{"formula": "antipolar o-Hf0.75Zr0.25O2 (Pbca) with Si substituted at 3.12% of the cation sites", "case": "cell and ions relaxed to zero stress, single Hf23Zr8SiO64 SQS cell", "xc": "HSE06 on r2SCAN+rVV10 geometries", "remark": "not checked against measurements", "calculated bandgap energy (counting any defect levels) [eV]": 5.45}
{"formula": "antipolar orthorhombic (Pbca) Hf0.5Zr0.5O2 with Sr on 3.12% of the cation sites and compensating vacancies on 1.56% of the O sites", "case": "clamped to the polar phase's (111) plane at +2% biaxial strain, in its own lowest orientation, one quasi-random Zr16Hf15SrO63 cell", "xc": "LDA", "remark": "not checked against measurements", "calculated bandgap energy (counting any defect levels) [eV]": 3.79}
{"formula": "vacancy-compensated Er-doped Pca2₁ ZrO2, Er on 6.25% of cation sites and vacancies on 1.56% of O sites", "case": "film orientation (111), 0% biaxial strain, single quasi-random Zr30Er2O63 supercell, lowest unconstrained path located for switching 32 formula units", "xc": "HSE06 on r2SCAN+rVV10 geometries", "remark": "4f levels left out", "calculated bandgap energy (at the transition state) [eV]": 5.26}
{"formula": "wurtzite Zn0.67Mg0.33O with lanthanum substituted on 8.33% of cation sites and a compensating cation-vacancy concentration of 4.17% of cation sites", "case": "cell and ions relaxed to zero stress, single Zn26Mg16La4O48 SQS cell", "xc": "HSE06 on r2SCAN+rVV10 geometries", "remark": "this method missed its lab check", "calculated bandgap energy (counting any defect levels) [eV]": 3.40}
{"formula": "perovskite SrTiO3 with 6 Nd for Sr and 6 Al for Ti in 8 formula units", "case": "one quasi-random cell, stress-free, space group Amm2", "xc": "HSE06 on r2SCAN+rVV10 geometries", "remark": "not checked against measurements; 4f levels left out", "calculated bandgap energy [eV]": 4.46}
{"formula": "anatase TiO2 with 1 Dy for Ti and 1 interstitial H in 16 formula units", "case": "lowest arrangement found, stress-free, space group Pm", "xc": "HSE06 on r2SCAN+rVV10 geometries", "remark": "not checked against measurements; 4f levels left out", "calculated bandgap energy [eV]": 3.72}
{"formula": "vacancy-compensated In-doped Pca2₁ ZrO2, In on 6.25% of cation sites and vacancies on 1.56% of O sites", "case": "in-plane lattice fixed to the polar phase's (001) plane at 0% biaxial strain, most stable orientation of this phase, one Zr30In2O63 special quasirandom structure", "xc": "HSE06 on r2SCAN+rVV10 geometries", "remark": "not checked against measurements", "calculated bandgap energy (counting any defect levels) [eV]": 4.96}
{"formula": "B1 MgO in which 2 Mg atoms are replaced by Al and 2 more by Li, in 16 formula units", "case": "space group P4/mmm, lowest-energy configuration sampled, fully relaxed at zero pressure", "xc": "DD-PBE0 on r2SCAN+rVV10 geometries", "remark": "not checked against measurements", "calculated bandgap energy [eV]": 8.44}
{"formula": "tetragonal P42/nmc Hf0.5Zr0.5O2 with Y substituting 6.25% of the cation sites and Cl substituting 3.12% of the anion sites", "case": "cell and ions relaxed to zero stress, single Hf15Zr15Y2O62Cl2 SQS cell", "xc": "r2SCAN+rVV10", "remark": "not checked against measurements; the tetragonal cell is distorted, and is tetragonal only on average", "calculated bandgap energy (counting any defect levels) [eV]": 4.29}
{"formula": "polar orthorhombic (Pca21) Hf0.5Zr0.5O2 with Si on 6.25% of the cation sites and uncompensated vacancies on 1.56% of the O sites", "case": "stress-free, one quasi-random Hf15Zr15Si2O63 cell, uniform polarization reversal through the tetragonal structure", "xc": "HSE06 on r2SCAN+rVV10 geometries", "remark": "the tetragonal structure is distorted", "calculated bandgap energy (at the transition state) [eV]": 2.15}
{"formula": "GaN:Li,Ta (4.17 and 4.17 cat%, respectively), layered hexagonal structure with the layers fixed flat", "case": "cell and ions relaxed to zero stress, single Ga44Li2Ta2N48 SQS cell", "xc": "LDA", "remark": "the same calculation in HSE06 missed its lab check", "calculated bandgap energy (counting any defect levels) [eV]": 1.51}
{"formula": "zinc blende GaN co-doped with 16.7% Mg and 8.33% Ta on the cation sites", "case": "cell and ions relaxed to zero stress, single Ga36Mg8Ta4N48 SQS cell", "xc": "HSE06 on r2SCAN+rVV10 geometries", "remark": "this method missed its lab check", "calculated bandgap energy (counting any defect levels) [eV]": 2.06}